Relaxed structures from a DFT study of these cases:
- an N vacancy with added F near the interface of Si2N2O on Si(001)
- an N vacancy near the interface of Si2N2O on Si(001)

They can include metastable forms and reference structures, such as a clean host or a free molecule. Learned potentials proposed many of the starting structures, and made any amorphous part.

A periodic cell (FH8N49O25Si161, charge +1, net moment 1 μB), relaxed in r2SCAN:
244
Lattice="11.5491 0 0 0 11.5491 0 -0.0578 0.2343 28.0609" pbc="T T T"
O 7.364 7.528 0.116
N 11.327 0.224 0.17
N 3.5 3.33 0.381
Si 9.494 3.899 0.721
Si 6.537 11.468 0.656
Si 1.383 0.325 0.889
Si 5.101 3.685 0.937
Si 5.908 7.621 0.897
Si 1.352 7.742 0.922
Si 9.698 0.084 0.971
Si 10.47 7.794 0.999
Si 2.071 4.014 1.153
Si 1.893 9.794 2.037
Si 5.81 1.788 2.114
Si 9.621 5.854 2.086
Si 5.953 9.642 2.108
Si 9.521 2.047 2.25
Si 5.605 5.69 2.205
Si 9.752 9.664 2.251
Si 1.671 2.073 2.421
Si 1.919 5.964 2.384
Si 3.889 9.748 3.375
Si 3.804 1.895 3.488
Si 7.652 5.789 3.458
Si 7.622 1.968 3.592
Si 11.467 5.756 3.604
Si 7.782 9.611 3.567
Si 0.089 9.736 3.611
Si 11.354 2.021 3.742
Si 3.832 5.909 3.691
Si 3.828 3.862 4.874
Si 7.667 3.915 4.907
Si 7.678 7.689 4.906
Si 11.526 7.751 4.91
Si 3.857 7.882 4.906
Si 3.822 11.576 4.891
Si 7.694 11.564 4.917
Si 11.505 0.057 5.016
Si 11.466 3.928 5.054
Si 1.918 0.054 6.295
Si 1.921 3.874 6.27
Si 5.739 3.915 6.254
Si 9.534 3.912 6.345
Si 9.598 7.735 6.284
Si 1.916 7.767 6.258
Si 5.759 7.784 6.28
Si 5.75 11.592 6.257
Si 9.572 11.576 6.338
Si 5.753 1.987 7.614
Si 1.927 5.815 7.603
Si 5.724 5.832 7.626
Si 1.887 9.674 7.644
Si 5.747 9.695 7.648
Si 1.912 1.977 7.651
Si 9.571 1.971 7.673
Si 9.579 5.833 7.68
Si 9.567 9.649 7.676
Si 3.837 2.002 8.99
Si 7.647 1.979 9.021
Si 11.521 1.98 8.995
Si 0 5.789 8.972
Si 3.812 5.805 9.001
Si 7.639 5.831 9.01
Si 3.816 9.685 9.002
Si 7.641 9.681 9.03
Si 11.519 9.662 9.007
Si 3.819 0.09 10.341
Si -0.006 7.705 10.322
Si 3.808 7.737 10.328
Si 11.517 11.61 10.344
Si -0.018 3.89 10.38
Si 3.805 3.894 10.398
Si 7.653 3.906 10.382
Si 7.629 7.749 10.365
Si 7.637 11.608 10.382
Si 9.604 7.712 11.641
Si 1.9 0.124 11.697
Si 9.595 3.898 11.734
Si 1.905 7.738 11.7
Si 5.697 7.709 11.715
Si 5.706 11.623 11.745
Si 9.59 11.587 11.69
Si 1.881 3.894 11.793
Si 5.732 3.887 11.755
Si 5.653 9.65 13.015
Si 9.641 9.623 12.978
Si 1.894 9.721 12.96
Si 9.579 1.942 13.065
Si 5.72 5.8 13.116
Si 1.905 5.852 13.122
Si 9.572 5.851 13.064
Si 1.869 1.971 13.194
Si 5.729 1.988 13.156
Si 7.657 9.532 14.195
Si 0.029 9.773 14.344
Si 11.489 5.987 14.418
Si 3.722 9.666 14.4
Si 7.702 1.917 14.477
Si 11.423 1.977 14.519
Si 3.827 5.779 14.533
Si 7.657 5.773 14.458
Si 3.823 1.981 14.572
Si 7.657 11.365 15.574
Si 11.395 4.034 15.681
Si 7.603 7.753 15.721
Si 3.756 7.76 15.8
Si 0.062 7.968 15.788
Si 3.849 11.532 15.841
Si 7.745 3.86 15.854
Si 11.4 11.559 15.884
Si 3.775 3.89 16.017
Si 9.569 8.232 16.887
Si 5.85 10.716 16.892
Si 1.647 4.239 17.112
Si 5.668 8.192 17.064
Si 1.848 11.478 17.145
Si 5.848 3.652 17.223
Si 9.652 4.372 17.234
Si 9.366 11.138 17.163
Si 1.904 7.456 17.279
F 1.979 9.905 17.59
N 1.444 5.81 17.74
O 9.285 1.024 17.995
N 9.131 9.6 18.038
H 10.005 3.339 18.227
N 6.076 2.204 18.269
O 1.314 3.305 18.415
Si 9.671 6.528 18.386
O 5.353 7.314 18.447
N 6.283 4.707 18.591
Si 6.161 0.513 18.733
N 1.918 0.674 18.67
N 8.208 7.169 19.048
N 2.016 7.782 19.009
Si 1.012 6.324 19.347
Si 5.516 6.008 19.417
Si 8.859 1.502 19.479
Si 1.706 2.189 19.489
Si 6.631 3.293 19.501
Si 8.329 8.853 19.465
N 10.925 6.837 19.582
N 4.871 11.224 19.609
Si 3.315 0.337 19.749
N 7.515 0.509 19.866
H 7.88 6.701 19.889
O 6.866 9.426 19.948
N 3.363 2.079 19.998
N 8.231 3.054 19.972
N 4.109 5.202 19.984
O 0.28 9.368 20.144
Si 1.884 9.039 20.2
O 10.149 1.238 20.426
Si 4.102 3.47 20.668
N 1.364 5.412 20.727
Si 10.862 8.182 20.704
N 2.575 10.599 20.66
O 5.697 3.173 20.838
O 6.299 6.477 20.831
Si 5.549 10.034 20.766
N 9.289 8.744 20.911
N 0.812 2.558 20.979
Si 3.004 5.584 21.224
N 4.8 8.616 21.48
Si 7.524 0.347 21.58
Si 10.844 2.126 21.605
Si 8.418 3.286 21.695
O 10.027 3.541 21.808
Si 1.346 3.994 21.779
N 3.056 3.982 21.876
Si 3.144 8.283 21.988
N 6.056 11.168 21.998
Si 5.969 7.459 22.115
H 7.658 4.439 22.155
O -0.004 7.954 22.176
Si 2.507 10.853 22.344
N 8.762 10.982 22.292
Si 8.755 9.296 22.444
N 8.062 1.773 22.484
N 3.049 6.663 22.539
O 3.649 0.373 22.621
N 7.249 8.469 22.741
O 1.133 11.438 22.913
Si 5.157 0.409 23.195
N 10.771 1.441 23.206
N 2.806 9.427 23.212
Si 9.165 0.713 23.389
N 5.213 2.116 23.413
N 0.813 4.324 23.429
H 6.088 2.609 23.522
N 5.402 6.407 23.469
H 6.869 8.825 23.62
Si 11.137 8.047 23.749
Si 0.833 1.14 23.899
O 7.951 6.056 23.907
N 9.819 9.159 23.866
N 2.211 2.187 23.965
Si 3.79 6.02 23.998
N 10.515 6.514 24.031
Si 3.885 2.659 24.312
Si 11.307 5.106 24.441
N 3.504 4.367 24.461
Si 6.522 5.973 24.637
Si 1.896 3.741 24.683
N 0.915 8.226 24.846
Si 2.197 9.446 24.795
N 5.363 11.386 24.785
Si 9.199 5.924 24.882
N 8.537 11.551 24.881
N 9.876 4.335 25.034
H 5.201 10.425 25.056
O 6.537 4.469 25.248
Si 9.257 10.029 25.247
H 1.662 10.721 25.154
N 3.238 6.838 25.421
O 0.567 0.804 25.466
O 6.43 7.122 25.801
N 0.705 5.519 25.87
Si 1.533 6.984 25.871
O 3.422 9.362 25.924
N 4.132 2.101 25.979
Si 5.403 0.976 26.062
N 6.863 1.94 26.138
O 8.143 9.158 26.069
Si 8.252 0.958 26.349
N 9.78 1.725 26.335
N 1.645 3.253 26.348
O 8.891 6.632 26.312
O 10.454 10.497 26.257
Si 10.984 0.49 26.54
Si 9.761 3.416 26.457
Si 6.874 3.606 26.607
Si 7.707 7.706 26.618
Si 3.545 7.945 26.713
Si 2.943 2.439 27.151
Si 0.8 4.42 27.269
N 8.368 3.864 27.377
N 1.975 7.626 27.419
O 5.443 11.645 27.445
O 5.786 4.21 27.6
H 10.026 8.174 27.644
N 10.79 3.973 27.704
O 2.411 1.015 27.796
O 4.704 7.968 27.799
N 8.137 0.26 27.994

A periodic cell (FH8N49O25Si161, charge +1, net moment 1 μB), relaxed in r2SCAN:
244
Lattice="11.5491 0 0 0 11.5491 0 -0.0578 0.2343 28.0609" pbc="T T T"
O 7.363 7.507 0.096
N 11.326 0.243 0.173
N 3.5 3.349 0.378
Si 9.495 3.919 0.719
Si 6.545 11.498 0.671
Si 1.381 0.348 0.889
Si 5.101 3.708 0.929
Si 5.897 7.646 0.851
Si 1.372 7.783 0.903
Si 9.702 0.101 0.979
Si 10.481 7.807 0.988
Si 2.071 4.034 1.153
Si 1.894 9.814 2.046
Si 5.812 1.812 2.118
Si 9.624 5.871 2.085
Si 5.96 9.649 2.099
Si 5.592 5.721 2.185
Si 9.755 9.67 2.248
Si 9.523 2.064 2.254
Si 1.672 2.091 2.423
Si 1.921 5.992 2.37
Si 7.644 5.801 3.447
Si 3.894 9.743 3.374
Si 3.805 1.898 3.489
Si 7.624 1.972 3.596
Si 11.472 5.766 3.6
Si 7.784 9.602 3.565
Si 0.087 9.735 3.617
Si 11.355 2.025 3.746
Si 3.828 5.915 3.687
Si 3.825 3.865 4.872
Si 7.662 3.922 4.902
Si 7.676 7.686 4.915
Si 11.524 7.75 4.923
Si 3.858 7.878 4.918
Si 3.819 11.57 4.886
Si 7.69 11.557 4.913
Si 11.5 0.056 5.019
Si 11.468 3.934 5.054
Si 5.745 11.569 6.249
Si 1.92 3.863 6.274
Si 5.734 3.903 6.252
Si 9.531 3.904 6.341
Si 9.594 7.719 6.301
Si 1.916 7.754 6.273
Si 5.76 7.768 6.298
Si 1.917 11.585 6.295
Si 9.565 11.562 6.339
Si 1.906 1.957 7.65
Si 5.738 1.962 7.597
Si 1.925 5.795 7.617
Si 5.722 5.807 7.642
Si 9.561 1.958 7.669
Si 9.57 5.808 7.697
Si 9.561 9.64 7.69
Si 1.886 9.662 7.658
Si 5.746 9.684 7.663
Si 7.624 1.94 9.001
Si 11.514 1.948 8.991
Si 3.834 1.966 8.988
Si -0.005 5.751 8.985
Si 3.81 5.769 9.019
Si 7.632 5.782 9.038
Si 11.515 9.644 9.021
Si 3.816 9.666 9.021
Si 7.638 9.667 9.054
Si -0.015 7.674 10.322
Si 3.808 7.708 10.337
Si 3.797 3.842 10.406
Si 7.613 3.826 10.395
Si 11.522 3.84 10.391
Si 7.619 7.718 10.371
Si 3.818 11.62 10.367
Si 7.633 11.606 10.407
Si 11.513 11.591 10.363
Si 9.596 7.667 11.639
Si 1.896 0.102 11.723
Si 9.565 3.774 11.718
Si 1.898 7.696 11.695
Si 5.694 7.674 11.731
Si 9.59 11.581 11.72
Si 1.88 3.812 11.802
Si 5.699 3.815 11.8
Si 5.705 11.615 11.781
Si 9.478 5.736 12.973
Si 5.662 9.627 13.019
Si 9.614 9.597 12.962
Si 1.889 9.68 12.953
Si 1.9 5.784 13.086
Si 5.696 5.752 13.124
Si 9.636 1.891 13.179
Si 1.875 1.92 13.27
Si 5.696 1.94 13.263
Si 11.405 5.758 14.244
Si 7.655 9.499 14.218
Si 0.006 9.737 14.305
Si 3.726 9.653 14.377
Si 7.715 1.89 14.531
Si 3.801 5.733 14.536
Si 7.637 5.715 14.46
Si 3.772 1.896 14.729
Si 11.502 1.893 14.703
Si 11.349 7.75 15.432
Si 7.667 11.33 15.602
Si 7.543 7.693 15.724
Si 3.713 7.756 15.749
Si 11.508 4.043 15.814
Si 7.805 3.845 15.904
Si 3.758 11.371 15.988
Si 11.502 11.366 16.035
Si 3.787 3.903 16.093
Si 1.632 7.381 16.806
Si 9.515 8.136 16.877
Si 5.852 10.683 16.913
Si 5.612 8.171 17.07
Si 5.889 3.66 17.241
Si 9.389 11.08 17.176
Si 9.73 4.377 17.321
Si 1.757 4.453 17.309
Si 1.859 11.13 17.535
F 1.039 8.536 17.815
O 9.327 0.964 18.019
N 1.623 6.08 17.958
N 9.11 9.534 18.012
N 6.1 2.207 18.285
H 10.076 3.296 18.265
Si 9.784 6.556 18.485
O 5.334 7.29 18.45
O 1.405 3.501 18.575
N 6.322 4.71 18.612
Si 6.194 0.515 18.738
N 2.017 0.855 18.667
N 8.282 7.134 19.128
Si 5.538 6.001 19.432
Si 8.901 1.479 19.493
Si 6.676 3.292 19.512
Si 8.323 8.84 19.475
Si 1.773 2.287 19.552
Si 1.151 6.586 19.62
N 11.048 7.06 19.621
Si 1.706 9.64 19.558
N 4.891 11.263 19.616
Si 3.371 0.441 19.776
N 7.539 0.507 19.881
O 6.849 9.418 19.918
N 8.278 3.043 19.961
N 4.141 5.179 20.004
H 7.964 6.672 19.975
O 0.116 9.709 19.956
N 3.43 2.133 20.085
N 2.164 8.014 20.192
O 10.185 1.238 20.453
N 2.545 10.727 20.635
Si 4.177 3.494 20.736
Si 10.905 8.449 20.674
Si 5.55 10.053 20.75
N 1.375 5.392 20.781
O 6.295 6.507 20.838
O 5.775 3.2 20.876
N 9.28 8.836 20.917
N 0.849 2.565 21.036
Si 3.03 5.552 21.234
N 4.756 8.644 21.418
Si 7.519 0.38 21.598
Si 10.87 2.138 21.628
Si 8.45 3.31 21.682
Si 3.085 8.214 21.737
O 10.057 3.559 21.804
Si 1.374 4.002 21.829
N 3.092 3.984 21.919
N 6.05 11.181 21.995
H 7.707 4.486 22.109
Si 5.925 7.497 22.103
O 0.017 8.233 22.152
Si 2.429 10.842 22.3
N 8.747 11.023 22.331
N 8.06 1.815 22.492
N 3.074 6.677 22.486
Si 8.722 9.336 22.457
N 7.199 8.522 22.721
O 3.626 0.217 22.788
O 1.079 11.485 22.858
N 2.59 9.304 22.957
Si 5.158 0.364 23.235
N 10.762 1.486 23.245
Si 9.158 0.759 23.413
N 5.189 2.08 23.39
H 6.068 2.58 23.424
N 0.838 4.349 23.468
N 5.388 6.436 23.461
H 6.818 8.882 23.599
Si 11.122 8.108 23.714
Si 0.828 1.143 23.909
O 7.943 6.091 23.858
N 10.536 6.539 23.93
N 9.763 9.165 23.893
N 2.214 2.186 23.97
Si 3.775 6.038 23.971
Si 3.893 2.656 24.307
N 3.522 4.372 24.461
Si 11.325 5.157 24.452
Si 6.525 6 24.611
Si 2.212 9.389 24.617
Si 1.917 3.736 24.684
Si 9.21 5.979 24.811
N 0.892 8.251 24.826
N 5.441 11.387 24.828
H 1.794 10.723 24.936
N 8.535 11.595 24.9
N 9.881 4.391 25.021
H 5.223 10.444 25.124
O 6.553 4.501 25.234
Si 9.227 10.062 25.264
N 3.203 6.829 25.401
O 0.59 0.764 25.473
O 3.476 9.336 25.717
O 6.435 7.146 25.775
N 0.649 5.596 25.916
Si 1.51 7.033 25.876
N 4.133 2.108 25.977
Si 5.421 1.002 26.079
O 8.1 9.217 26.098
N 6.868 1.979 26.152
O 8.917 6.709 26.235
N 9.795 1.766 26.332
N 1.643 3.296 26.346
O 10.431 10.519 26.273
Si 8.261 1.002 26.362
Si 9.765 3.463 26.444
Si 10.984 0.507 26.541
Si 6.878 3.648 26.6
Si 7.707 7.736 26.595
Si 3.559 7.988 26.636
Si 2.942 2.464 27.146
Si 0.793 4.461 27.272
N 8.372 3.91 27.368
N 1.998 7.726 27.389
O 5.439 11.685 27.471
O 5.782 4.24 27.59
H 10.024 8.181 27.637
N 10.791 3.995 27.706
O 4.719 8.05 27.728
O 2.401 1.044 27.791
N 8.143 0.298 28.004

A periodic cell (FH8N49O25Si161, charge +1, net moment 1 μB), relaxed in r2SCAN:
244
Lattice="11.5491 0 0 0 11.5491 0 -0.0578 0.2343 28.0609" pbc="T T T"
O 7.368 7.472 0.115
N 11.33 0.218 0.159
N 3.501 3.329 0.364
Si 9.482 3.892 0.712
Si 6.542 11.466 0.653
Si 1.378 0.328 0.895
Si 5.104 3.693 0.913
Si 5.899 7.635 0.861
Si 1.368 7.776 0.906
Si 9.706 0.095 0.976
Si 10.477 7.813 0.994
Si 2.076 4.022 1.142
Si 5.811 1.804 2.102
Si 9.62 5.868 2.071
Si 5.963 9.648 2.104
Si 1.897 9.813 2.051
Si 5.589 5.712 2.18
Si 9.524 2.061 2.256
Si 9.762 9.68 2.258
Si 1.67 2.09 2.418
Si 1.923 5.986 2.363
Si 7.646 5.828 3.44
Si 3.9 9.778 3.378
Si 3.807 1.927 3.486
Si 7.619 1.998 3.589
Si 11.47 5.791 3.593
Si 7.788 9.641 3.57
Si 0.094 9.77 3.622
Si 11.358 2.059 3.747
Si 3.83 5.941 3.684
Si 3.833 0.064 4.895
Si 7.698 0.051 4.922
Si 3.833 3.899 4.874
Si 7.667 3.955 4.897
Si 7.684 7.723 4.907
Si 11.534 7.785 4.913
Si 3.866 7.916 4.907
Si 11.512 0.098 5.024
Si 11.474 3.97 5.055
Si 1.928 0.104 6.302
Si 5.758 0.094 6.267
Si 9.577 0.081 6.345
Si 1.928 3.925 6.276
Si 5.744 3.966 6.255
Si 9.537 3.967 6.342
Si 1.925 7.818 6.264
Si 5.768 7.839 6.287
Si 9.606 7.788 6.287
Si 5.763 2.043 7.623
Si 1.938 5.869 7.609
Si 5.734 5.888 7.629
Si 1.922 2.03 7.662
Si 9.578 2.031 7.679
Si 9.59 5.889 7.681
Si 1.9 9.728 7.656
Si 9.578 9.707 7.688
Si 5.762 9.752 7.666
Si 11.529 2.048 9.005
Si 3.848 2.069 9.003
Si 7.657 2.053 9.035
Si 0.011 5.858 8.977
Si 3.824 5.874 9.008
Si 7.651 5.909 9.01
Si -0.018 9.731 9.022
Si 3.829 9.755 9.02
Si 7.658 9.759 9.054
Si 0.007 7.773 10.336
Si 3.823 7.804 10.343
Si -0.016 0.134 10.364
Si 7.661 0.145 10.415
Si 3.838 0.164 10.366
Si -0.005 3.964 10.388
Si 3.818 3.968 10.407
Si 7.666 3.993 10.383
Si 7.645 7.82 10.381
Si 9.619 0.137 11.734
Si 1.915 0.218 11.722
Si 9.604 3.992 11.738
Si 1.919 7.822 11.715
Si 5.712 7.788 11.731
Si 9.62 7.788 11.661
Si 5.725 0.164 11.778
Si 1.894 3.988 11.802
Si 5.749 3.99 11.76
Si 5.67 9.726 13.036
Si 9.653 9.7 12.999
Si 1.912 9.809 12.976
Si 9.623 2.067 13.1
Si 1.919 5.941 13.143
Si 5.726 5.889 13.147
Si 9.583 5.928 13.092
Si 1.894 2.08 13.217
Si 5.768 2.106 13.166
Si 7.669 9.572 14.225
Si 11.505 6.093 14.444
Si 3.738 9.78 14.421
Si 0.042 9.886 14.355
Si 7.736 1.993 14.5
Si 7.667 5.826 14.485
Si 3.861 2.157 14.575
Si 11.465 2.169 14.575
Si 3.828 5.91 14.573
Si 7.657 11.421 15.576
Si 3.91 0.154 15.795
Si 11.371 0.158 15.85
Si -0.031 4.228 15.825
Si 7.596 7.787 15.766
Si 0.049 8.071 15.795
Si 7.793 3.92 15.897
Si 3.686 7.887 15.851
Si 3.805 4.048 16.085
Si 9.573 8.254 16.926
Si 5.846 10.751 16.889
Si 1.859 0.196 17.007
Si 5.629 8.192 17.097
Si 5.882 3.678 17.247
Si 9.355 11.171 17.167
Si 9.706 4.431 17.302
Si 1.758 4.539 17.339
F 2.043 10.148 17.312
Si 1.824 7.743 17.387
O 9.258 1.047 18.005
N 9.098 9.635 18.039
N 1.639 6.109 18.103
N 6.079 2.206 18.279
H 10.055 3.363 18.26
O 1.434 3.456 18.529
Si 9.75 6.566 18.464
O 5.299 7.262 18.46
N 1.878 0.745 18.612
N 6.3 4.699 18.639
Si 6.145 0.508 18.744
N 8.246 7.18 19.061
Si 8.84 1.466 19.504
Si 1.728 2.215 19.507
Si 6.649 3.272 19.523
Si 5.472 5.959 19.451
Si 8.305 8.87 19.463
Si 1.715 9.109 19.519
N 4.844 11.183 19.587
Si 3.279 0.28 19.67
N 10.979 6.889 19.703
Si 1.068 6.372 19.754
O 0.135 9.45 19.821
N 7.49 0.479 19.884
H 7.862 6.702 19.873
O 6.813 9.376 19.915
N 3.379 1.996 20.01
N 8.248 3.024 19.988
N 4.095 5.093 20.041
O 10.123 1.15 20.44
N 2.122 7.694 20.426
N 2.493 10.442 20.429
Si 4.132 3.357 20.709
Si 10.857 8.329 20.681
Si 5.498 9.968 20.738
O 6.283 6.433 20.841
O 5.732 3.1 20.867
N 1.314 5.187 20.885
N 9.259 8.8 20.91
N 0.824 2.413 21.015
Si 2.982 5.415 21.295
N 4.731 8.529 21.438
Si 7.483 0.306 21.599
Si 10.836 2.02 21.614
Si 8.434 3.245 21.713
O 10.049 3.452 21.819
Si 3.088 8.032 21.845
Si 1.367 3.801 21.883
N 3.084 3.815 21.932
N 6.023 11.085 21.977
Si 5.923 7.408 22.121
Si 2.379 10.679 22.125
H 7.702 4.416 22.171
O -0.022 8.2 22.161
N 8.707 10.948 22.335
N 8.031 1.739 22.5
Si 8.705 9.265 22.465
O 3.584 11.662 22.508
N 3.051 6.505 22.59
N 7.189 8.441 22.73
O 1.073 11.373 22.747
N 2.583 9.219 22.943
Si 5.058 0.266 23.157
N 10.751 1.354 23.223
Si 9.129 0.676 23.414
N 5.137 1.973 23.353
H 6.038 2.434 23.375
N 0.808 4.181 23.505
N 5.391 6.349 23.49
H 6.807 8.804 23.606
Si 11.118 8.05 23.73
Si 0.825 0.995 23.859
O 7.962 6.05 23.883
N 10.559 6.469 23.934
N 9.747 9.097 23.907
N 2.213 2.043 23.97
Si 3.789 5.913 24.043
Si 3.884 2.56 24.306
N 3.495 4.253 24.484
Si 11.335 5.076 24.457
Si 6.543 5.926 24.626
Si 2.212 9.344 24.602
Si 1.895 3.588 24.704
Si 9.231 5.929 24.831
N 0.903 8.199 24.829
N 5.297 11.312 24.77
H 1.836 10.695 24.89
N 8.505 11.521 24.904
N 9.88 4.335 25.03
H 5.138 10.362 25.081
O 6.562 4.413 25.209
Si 9.203 9.994 25.276
O 0.565 0.639 25.429
N 3.221 6.732 25.457
O 3.473 9.258 25.693
O 6.443 7.042 25.816
N 0.656 5.536 25.918
Si 1.518 6.974 25.89
Si 5.4 0.915 26.043
N 4.131 2.042 25.983
N 6.851 1.901 26.126
O 8.066 9.152 26.095
N 9.793 1.705 26.306
O 8.943 6.667 26.255
O 10.397 10.455 26.294
Si 8.255 0.945 26.356
N 1.615 3.197 26.365
Si 9.76 3.4 26.446
Si 10.977 0.441 26.528
Si 6.868 3.571 26.585
Si 7.709 7.669 26.614
Si 3.561 7.935 26.65
Si 2.95 2.413 27.158
Si 0.786 4.402 27.271
N 8.36 3.835 27.362
N 1.993 7.699 27.394
O 5.465 11.59 27.429
O 5.78 4.2 27.565
H 10.014 8.202 27.647
N 10.78 3.946 27.707
O 4.725 8.047 27.732
O 2.427 0.994 27.813
N 8.146 0.273 28.007

A periodic cell (FH8N49O25Si161, charge -1, net moment 1 μB), relaxed in r2SCAN:
244
Lattice="11.5491 0 0 0 11.5491 0 -0.0578 0.2343 28.0609" pbc="T T T"
O 7.361 7.527 0.112
N 11.325 0.223 0.164
N 3.5 3.326 0.368
Si 9.492 3.898 0.73
Si 6.536 11.467 0.667
Si 1.383 0.319 0.892
Si 5.101 3.681 0.939
Si 5.905 7.62 0.905
Si 1.347 7.74 0.925
Si 9.695 0.081 0.978
Si 10.472 7.79 0.998
Si 2.076 4.009 1.158
Si 1.892 9.792 2.03
Si 5.811 1.787 2.105
Si 9.622 5.852 2.08
Si 5.951 9.643 2.104
Si 9.522 2.044 2.245
Si 5.604 5.685 2.197
Si 9.748 9.661 2.247
Si 1.669 2.067 2.414
Si 1.918 5.963 2.38
Si 7.65 5.792 3.45
Si 3.889 9.745 3.37
Si 3.804 1.903 3.484
Si 7.621 1.97 3.587
Si 11.467 5.757 3.6
Si 7.78 9.61 3.565
Si 0.087 9.733 3.608
Si 11.353 2.018 3.736
Si 3.832 5.911 3.689
Si 3.828 3.864 4.872
Si 7.668 3.917 4.899
Si 7.676 7.689 4.904
Si 11.526 7.75 4.91
Si 3.861 7.883 4.905
Si 3.821 11.578 4.882
Si 7.693 11.566 4.911
Si 11.504 0.056 5.011
Si 11.465 3.924 5.046
Si 1.918 0.055 6.292
Si 1.918 3.88 6.268
Si 5.738 3.919 6.251
Si 9.534 3.914 6.341
Si 9.597 7.736 6.282
Si 1.918 7.768 6.257
Si 5.76 7.784 6.283
Si 5.749 11.593 6.252
Si 9.571 11.577 6.334
Si 1.911 1.98 7.646
Si 5.754 1.989 7.606
Si 1.926 5.817 7.6
Si 5.726 5.832 7.624
Si 1.889 9.676 7.638
Si 5.746 9.696 7.644
Si 9.572 1.973 7.668
Si 9.579 5.833 7.675
Si 9.566 9.65 7.67
Si 3.837 2.006 8.986
Si 7.647 1.979 9.018
Si 11.522 1.983 8.994
Si -0.001 5.796 8.973
Si 3.811 5.808 9
Si 7.641 5.831 9.009
Si 3.817 9.687 9.001
Si 7.641 9.681 9.027
Si 11.521 9.665 9.003
Si 3.821 0.094 10.34
Si -0.005 7.71 10.327
Si 3.81 7.738 10.329
Si 11.519 11.612 10.345
Si -0.016 3.894 10.383
Si 3.806 3.896 10.399
Si 7.656 3.905 10.384
Si 7.63 7.748 10.367
Si 7.637 11.608 10.382
Si 9.604 7.716 11.643
Si 1.902 0.129 11.696
Si 9.597 3.897 11.736
Si 1.907 7.742 11.702
Si 5.697 7.71 11.713
Si 5.706 11.626 11.743
Si 9.59 11.588 11.688
Si 1.883 3.897 11.792
Si 5.733 3.888 11.753
Si 9.642 9.626 12.981
Si 1.899 9.726 12.964
Si 5.655 9.65 13.015
Si 9.583 1.939 13.067
Si 5.721 5.8 13.116
Si 1.908 5.855 13.125
Si 9.576 5.853 13.067
Si 1.869 1.974 13.197
Si 5.731 1.99 13.157
Si 7.655 9.536 14.195
Si 0.031 9.772 14.343
Si 11.492 5.986 14.422
Si 3.728 9.669 14.403
Si 7.703 1.918 14.478
Si 11.424 1.973 14.524
Si 3.83 5.78 14.536
Si 7.658 5.776 14.458
Si 3.823 1.984 14.574
Si 7.662 11.367 15.578
Si 11.4 4.029 15.685
Si 7.606 7.756 15.721
Si 3.76 7.762 15.806
Si 0.066 7.969 15.79
Si 3.852 11.535 15.844
Si 7.749 3.861 15.854
Si 11.407 11.551 15.891
Si 3.775 3.893 16.02
Si 9.571 8.23 16.885
Si 5.853 10.715 16.89
Si 1.65 4.24 17.107
Si 5.673 8.196 17.062
Si 1.855 11.478 17.143
Si 5.85 3.652 17.214
Si 9.654 4.372 17.232
Si 9.37 11.136 17.157
Si 1.905 7.456 17.273
F 1.996 9.913 17.623
N 1.443 5.81 17.744
O 9.289 1.021 18
N 9.131 9.6 18.046
H 9.998 3.347 18.239
N 6.074 2.204 18.274
O 1.321 3.315 18.426
Si 9.669 6.529 18.381
O 5.356 7.318 18.453
N 6.283 4.706 18.594
Si 6.161 0.51 18.728
N 1.921 0.679 18.672
N 2.016 7.78 19.012
N 8.209 7.167 19.058
Si 1.011 6.324 19.343
Si 5.518 6.009 19.413
Si 8.857 1.501 19.477
Si 1.709 2.192 19.488
Si 6.628 3.293 19.499
Si 8.33 8.853 19.462
N 10.924 6.837 19.585
N 4.87 11.227 19.616
Si 3.314 0.338 19.747
N 7.513 0.508 19.869
H 7.89 6.7 19.903
N 3.363 2.079 20.008
N 8.227 3.051 19.976
N 4.109 5.203 19.984
O 6.869 9.425 19.961
Si 1.885 9.039 20.194
O 0.281 9.371 20.151
O 10.145 1.24 20.431
Si 4.102 3.473 20.668
N 1.361 5.413 20.728
Si 10.862 8.181 20.702
N 2.575 10.599 20.661
O 5.696 3.177 20.841
O 6.295 6.476 20.834
Si 5.549 10.038 20.768
N 9.29 8.745 20.912
N 0.81 2.559 20.981
Si 3.002 5.586 21.22
N 4.801 8.62 21.485
Si 7.524 0.347 21.579
Si 10.842 2.128 21.606
Si 8.414 3.283 21.695
O 10.022 3.542 21.81
Si 1.346 3.996 21.779
N 3.055 3.985 21.875
Si 3.142 8.284 21.985
N 6.057 11.168 22.002
Si 5.968 7.46 22.115
H 7.654 4.434 22.158
O -0.004 7.951 22.176
Si 2.504 10.852 22.343
N 8.762 10.982 22.292
Si 8.756 9.296 22.443
N 8.059 1.771 22.488
N 3.051 6.664 22.537
O 3.648 0.368 22.627
N 7.252 8.464 22.745
O 1.132 11.441 22.91
Si 5.156 0.409 23.198
N 10.769 1.442 23.206
N 2.798 9.425 23.21
Si 9.162 0.712 23.392
N 5.206 2.116 23.411
N 0.812 4.324 23.427
H 6.081 2.608 23.531
N 5.402 6.405 23.468
H 6.887 8.797 23.639
Si 11.136 8.044 23.749
Si 0.83 1.141 23.9
O 7.95 6.05 23.903
N 9.819 9.158 23.864
N 2.207 2.19 23.962
Si 3.789 6.02 23.997
N 10.513 6.511 24.031
Si 3.879 2.656 24.316
Si 11.307 5.105 24.442
N 3.501 4.367 24.461
Si 6.523 5.97 24.635
Si 1.891 3.744 24.689
N 0.914 8.22 24.845
Si 2.192 9.441 24.795
N 5.363 11.387 24.786
Si 9.197 5.919 24.88
N 8.533 11.549 24.879
N 9.876 4.332 25.03
H 5.207 10.425 25.057
O 6.536 4.465 25.242
Si 9.256 10.029 25.246
H 1.65 10.714 25.15
N 3.24 6.841 25.416
O 0.565 0.8 25.463
O 6.433 7.121 25.793
N 0.714 5.511 25.864
Si 1.536 6.979 25.874
O 3.418 9.362 25.92
N 4.128 2.095 25.976
Si 5.403 0.975 26.067
N 6.861 1.94 26.13
O 8.141 9.152 26.059
O 10.457 10.496 26.246
N 9.778 1.724 26.321
N 1.64 3.246 26.346
O 8.89 6.629 26.307
Si 8.25 0.956 26.354
Si 10.983 0.49 26.543
Si 9.758 3.414 26.458
Si 6.872 3.604 26.608
Si 7.707 7.703 26.62
Si 3.544 7.946 26.715
Si 2.939 2.433 27.154
Si 0.801 4.413 27.277
N 8.366 3.863 27.37
N 1.977 7.623 27.416
O 5.447 11.642 27.443
O 5.778 4.207 27.59
H 10.022 8.178 27.643
N 10.786 3.974 27.697
O 2.404 1.006 27.784
O 4.713 7.971 27.786
N 8.137 0.257 27.984
